Computed values

cubic ordered BaZr$_{0.5}$Ti$_{0.5}$O$_{3}$ (space group Fm$\bar{3}$m), at 5 GPa by PBE -> lattice constant a 8.160 Å, density 6.232 g/cm³, mean distance to the nearest neighbour 2.174 Å, shortest distance from Ti to its first shell of neighbours 1.982 Å, longest distance from Ti to its first shell of neighbours 1.982 Å, change in volume -2.946 %
Si2GeO6 (space group C222), +2% biaxial strain in the (001) plane by r²SCAN -> lattice constant a 5.222 Å, lattice constant b 9.205 Å, lattice constant c 5.515 Å, density 2.817 g/cm³, mean distance to the nearest neighbour 1.628 Å, shortest distance from Ge to its first shell of neighbours 1.732 Å
cubic ScLiAg$_{2}$Cl$_{6}$ (space group Fm$\bar{3}$m), at 1.5 GPa by r²SCAN -> lattice constant a 9.595 Å, density 3.612 g/cm³, mean distance to the nearest neighbour 2.581 Å, shortest distance from Sc to its first shell of neighbours 2.427 Å, longest distance from Sc to its first shell of neighbours 2.427 Å, change in volume -3.788 %
tetragonal Ni$_{2}$Fe$_{3}$ (space group I4/mmm) by PBEsol -> lattice constant a 2.882 Å, lattice constant c 13.31 Å, density 8.560 g/cm³, mean distance to the nearest neighbour 2.418 Å
Ti2WNiSi4 (space group Pm), +1.2% biaxial strain in the (001) plane by PBEsol -> lattice constant a 4.899 Å, lattice constant b 3.742 Å, lattice constant c 6.097 Å, density 6.786 g/cm³, mean distance to the nearest neighbour 2.394 Å, shortest distance from W to its first shell of neighbours 2.580 Å
MoReTe4 (space group P-6m2), at 4 GPa by rev-vdW-DF2 -> lattice constant a 3.495 Å, lattice constant c 13.31 Å, density 9.348 g/cm³, mean distance to the nearest neighbour 2.710 Å
rutile (titanium dioxide), (001) in-plane biaxial strain of -3% by PBE -> lattice constant a 4.507 Å, lattice constant c 3.030 Å, density 4.311 g/cm³, mean distance to the nearest neighbour 1.938 Å, shortest distance from O to its first shell of neighbours 1.938 Å, longest distance from O to its first shell of neighbours 1.963 Å [experiment: unstrained TiO2 (rutile, P42/mnm): a = 4.58, c = 2.95 Å, density = 4.23 g/cm³ (natural mineral)]
orthorhombic AlRhAgPt (space group Pmmm) by r²SCAN (remark: doubtful) -> lattice constant a 3.563 Å, lattice constant b 4.079 Å, lattice constant c 4.090 Å
trigonal BiAuTe$_{2}$ (space group P3m1) by PBEsol -> lattice constant a 4.588 Å, lattice constant c 7.781 Å, density 7.741 g/cm³, mean distance to the nearest neighbour 2.801 Å
Sc5Al2P7 (space group C2/m), +2% biaxial strain in the (010) plane by r²SCAN -> lattice constant a 12.03 Å, lattice constant b 5.229 Å, lattice constant c 8.423 Å, density 3.133 g/cm³, mean distance to the nearest neighbour 2.581 Å, shortest distance from P to its first shell of neighbours 2.524 Å
cubic SnNiSe (space group P2$_{1}$3) by PBE -> lattice constant a 6.110 Å, density 7.466 g/cm³, mean distance to the nearest neighbour 2.500 Å, shortest distance from Ni to its first shell of neighbours 2.442 Å, longest distance from Ni to its first shell of neighbours 2.614 Å
monoclinic V$_{2}$LiO$_{4}$ (space group P2$_{1}$/m), uniaxial [001] strain of -4.5% by PBE -> lattice constant a 5.066 Å, lattice constant b 5.816 Å, lattice constant c 5.057 Å, density 3.854 g/cm³, mean distance to the nearest neighbour 1.909 Å, shortest distance from O to its first shell of neighbours 1.831 Å